Calculated properties

anatase titanium(IV) oxide [I41/amd, #141], Mg-for-Ti substitution complexed with a N-for-O substitution, charge 0, spin 1/2, about Cs symmetry, nucleus: Ti with 5 O at 1.85 to 2.11 Å and 1 N at 1.95 Å, 1.95 Å from the atom with the most spin by DFT-HSE06 -> ⁴⁷Ti isotropic hyperfine coupling constant 3.95 MHz, ⁴⁷Ti anisotropic hyperfine coupling b (A∥ = a + 2b) 0.26 MHz, nuclear quadrupole coupling constant CQ of ⁴⁷Ti 27.5 MHz, quadrupolar asymmetry parameter ηQ 0.15, atomic spin population (Voronoi partitioning) -0.023 electrons, spin-up minus spin-down s occupation in the atom's PAW sphere -0.002 electrons